DFT results

crystal, case, theory, remark, Cl–Ga bond length [Å], Cl–Ru bond length to the surface [Å], "height along the surface normal, measured from the adsorbate-free slab's topmost heavy atom [Å]"
"Ru(0001), with a quarter layer of O in hcp hollows (2×2)", "Cl atom (bonded to Ga, and to Ru of the surface) of intact adsorbed GaCl3, coverage 0.99 per nm²", r²SCAN+rVV10, "at best metastable, as a reacted form is lower", 2.29, 2.48, 1.3